Simulation summary

Formula  Symmetry  Theory  Remark  Heat of formation [eV atom⁻¹]  measured
rhombohedral B₆P  R3̄m, No. 166  DFT-PBE  -  -0.30  formation enthalpy = -129.7 kJ/mol (298 K, from white phosphorus; uncertainty up to 25 kcal/mol; assumed Debye temperature used, vapour equilibrium)
cotunnite (PbCl₂)  Pnma, No. 62  r²SCAN+D4  -  -1.45  formation enthalpy = -359.1 kJ/mol, or -1.241 eV/atom (C23, 298 K)
LaVO4  P21/c  DFT (r2SCAN)  -  -3.24  -
Ag6Mo10O33  P-1  revPBE  it relaxed far from the starting structure  -1.51  -